Computed values

* wurtzite AsGa [#186]: DFT-PBE formation energy per atom -0.34 eV atom⁻¹; vs measured: AsGa (F-43m): formation enthalpy = -71 kJ/mol (298 K)
* Ca₂FeO₆Sb [#11]: HSE03 (remark: not the ground state) magnetization M 0.50 Bohr magnetons per atom